{"compound": "Sr₂Ir₂GaSi", "space_group": "P4mm", "method": "r2SCAN meta-GGA", "electronic density of states N(E_F) with SO coupling [per eV per atom]": 0.47}
{"compound": "Sc4W2Ga3C3", "space_group": "C2/c", "method": "r2SCAN meta-GGA", "electronic density of states N(E_F) with SO coupling [per eV per atom]": 0.37}
{"compound": "LiMgPd₄Sn₂", "space_group": "R-3m", "method": "r2SCAN meta-GGA", "electronic density of states N(E_F) with SO coupling [per eV per atom]": 0.35}
{"compound": "Tl2MnOsO6", "space_group": "Fm-3m", "method": "r2SCAN+U", "electronic density of states N(E_F) with SO coupling [per eV per atom]": 0.06}
{"compound": "SrMg₃Sn₂", "space_group": "C2/m", "method": "r2SCAN meta-GGA", "electronic density of states N(E_F) with SO coupling [per eV per atom]": 0.33}
{"compound": "Ni₂RuPtAl₄", "space_group": "R-3m", "method": "r2SCAN meta-GGA", "electronic density of states N(E_F) with SO coupling [per eV per atom]": 0.66, "cohesion energy calculated with SO coupling [eV atom⁻¹]": 5.11}
{"compound": "Zr₃CoIr₂ZnAl₂", "space_group": "Amm2", "method": "r2SCAN meta-GGA", "electronic density of states N(E_F) with SO coupling [per eV per atom]": 0.61, "cohesion energy calculated with SO coupling [eV atom⁻¹]": 5.51}
{"compound": "HfZrB4", "space_group": "Immm", "method": "r2SCAN meta-GGA", "electronic density of states N(E_F) with SO coupling [per eV per atom]": 0.09, "cohesion energy calculated with SO coupling [eV atom⁻¹]": 7.13}
{"compound": "La3Ir2", "space_group": "R-3c", "method": "r2SCAN meta-GGA", "electronic density of states N(E_F) with SO coupling [per eV per atom]": 0.44, "cohesion energy calculated with SO coupling [eV atom⁻¹]": 5.55}
{"compound": "CsHgPu₂Cl₈", "space_group": "P2/m", "method": "r2SCAN+rVV10", "electronic density of states N(E_F) with SO coupling [per eV per atom]": 0.90}
{"compound": "Zr2MnIr2CuAl2", "space_group": "P-4m2", "method": "r2SCAN meta-GGA", "electronic density of states N(E_F) with SO coupling [per eV per atom]": 0.46, "cohesion energy calculated with SO coupling [eV atom⁻¹]": 5.49}
{"compound": "Ti₃TaGa₂N₂", "space_group": "P3m1", "method": "r2SCAN meta-GGA", "electronic density of states N(E_F) with SO coupling [per eV per atom]": 0.46}
{"compound": "Pt2NiAl", "space_group": "Fm-3m", "method": "r2SCAN meta-GGA", "electronic density of states N(E_F) with SO coupling [per eV per atom]": 0.74, "cohesion energy calculated with SO coupling [eV atom⁻¹]": 5.22}
{"compound": "Ta₃GeB₂", "space_group": "P6₃/mmc", "method": "r2SCAN meta-GGA", "electronic density of states N(E_F) with SO coupling [per eV per atom]": 0.38}
{"compound": "NiRh2PtAl4", "space_group": "R-3m", "method": "r2SCAN meta-GGA", "electronic density of states N(E_F) with SO coupling [per eV per atom]": 0.59, "cohesion energy calculated with SO coupling [eV atom⁻¹]": 5.27}
{"compound": "Zr₄V₃WFe₄", "space_group": "Amm2", "method": "r2SCAN meta-GGA", "electronic density of states N(E_F) with SO coupling [per eV per atom]": 0.73, "cohesion energy calculated with SO coupling [eV atom⁻¹]": 5.29}
{"compound": "Ni₁₂AlSb₃", "space_group": "P4/mmm", "method": "r2SCAN meta-GGA", "electronic density of states N(E_F) with SO coupling [per eV per atom]": 0.54}
{"compound": "Cr₂Pt₉Au", "space_group": "P4/mmm", "method": "r2SCAN meta-GGA", "electronic density of states N(E_F) with SO coupling [per eV per atom]": 1.12}
{"compound": "Mg₂ZnSn₂", "space_group": "Ibam", "method": "r2SCAN meta-GGA", "electronic density of states N(E_F) with SO coupling [per eV per atom]": 0.35}
{"compound": "Hf3Al2", "space_group": "P42/mnm", "method": "r2SCAN meta-GGA", "electronic density of states N(E_F) with SO coupling [per eV per atom]": 0.92, "cohesion energy calculated with SO coupling [eV atom⁻¹]": 5.43}
{"compound": "Zr₂Ta₃Fe", "space_group": "P6₃/mmc", "method": "r2SCAN meta-GGA", "electronic density of states N(E_F) with SO coupling [per eV per atom]": 0.73, "cohesion energy calculated with SO coupling [eV atom⁻¹]": 6.42}
{"compound": "Ca₂La₃NpN₆", "space_group": "P-1", "method": "r2SCAN meta-GGA", "electronic density of states N(E_F) with SO coupling [per eV per atom]": 0.018}
{"compound": "Y₃Rh₂Sn₇", "space_group": "Cmmm", "method": "r2SCAN meta-GGA", "electronic density of states N(E_F) with SO coupling [per eV per atom]": 0.47}
{"compound": "La₃PTe₂", "space_group": "C2/c", "method": "r2SCAN+rVV10", "electronic density of states N(E_F) with SO coupling [per eV per atom]": 0.48}